Formula & Case & Theory & Remark & Result \\
\hline
freestanding (001)-oriented monoclinic Hf0.5Zr0.5O2 (P21/c) thin film with a thickness of 8 cation layers & Hf and Zr planes interleaved one by one, at the film's relaxed in-plane lattice constants, as-cut reference areas, both faces bare & r2SCAN+rVV10 & not checked against measurements & mean bond length of O bound to 2 cations (at the face with the higher vacuum level) 2.01 Å; mean Bader charge of O bound to 2 cations (at the face with the higher vacuum level) -1.26 e; mean bond length of O bound to 3 cations (at the face with the higher vacuum level) 2.07 Å; mean Bader charge of O bound to 3 cations (at the face with the higher vacuum level) -1.30 e; mean bond length of O bound to 4 cations (at the face with the higher vacuum level) 2.22 Å; mean Bader charge of O bound to 4 cations (at the face with the higher vacuum level) -1.38 e \\
cleavage of the Ge–O bond in Ge(OH)3-OH by aqueous H3PO4 & associative pathway, 3 additional explicit waters, etchant concentration 1 mol/L & ωB97M-V/SMD//B3LYP-D4 & this method missed its lab check & Gibbs energy of the reactant complex relative to the separated reactants (25 °C) 15.3 kJ/mol; Gibbs energy of the first transition state relative to the separated reactants (Ge-O forms and H transfer, 25 °C) 38.7 kJ/mol; Gibbs energy of the first intermediate relative to the separated reactants (adduct, 25 °C) 28.5 kJ/mol; Gibbs energy of the second intermediate relative to the separated reactants (adduct, 25 °C) 26.4 kJ/mol; Gibbs energy of the second transition state relative to the separated reactants (Ge-O breaks, 25 °C) 27.6 kJ/mol; Gibbs energy of the product complex relative to the separated reactants (25 °C) 12.7 kJ/mol \\